Calculated properties

Formula, Symmetry, Method, Remark, Result, measured
c-Zr3N4, I-43d, r²SCAN, -, calculated minimum vertical gap between the valence and conduction bands 1.01 eV, "band gap = 1.6 eV (cubic Th3P4 type, direct; spectroscopy combined with theory, soft X-ray spectroscopy)"
Al₂CaSe₂S₂, "Cccm, no. 66", HSE, -, calculated minimum vertical gap between the valence and conduction bands 4.48 eV; bandgap calculated with spin–orbit coupling (SOC) 4.29 eV, -
SmKTe₂, "R3̄m, no. 166", HSE, 4f levels left out, calculated minimum vertical gap between the valence and conduction bands 2.77 eV; bandgap calculated with spin–orbit coupling (SOC) 1.56 eV, -
BaCa(CO3)2, P21/m, HSE, -, calculated minimum vertical gap between the valence and conduction bands 6.75 eV; bandgap calculated with spin–orbit coupling (SOC) 6.71 eV, -
double perovskite WMnCa₂O₆, -, r²SCAN+U, -, calculated minimum vertical gap between the valence and conduction bands 2.27 eV; bandgap calculated with spin–orbit coupling (SOC) 2.18 eV, -
Ca₂SeI₂, "R3̄m, no. 166", HSE, -, calculated minimum vertical gap between the valence and conduction bands 4.55 eV; bandgap calculated with spin–orbit coupling (SOC) 3.45 eV, -
FeLiGeO₄, "R3, no. 146", HSE, -, calculated minimum vertical gap between the valence and conduction bands 4.60 eV; density 3.68 g cm⁻³; E_hull (compound itself excluded from the hull) -10 meV per atom, -
TlScS2, P63/mmc, HSE, -, calculated minimum vertical gap between the valence and conduction bands 2.69 eV, -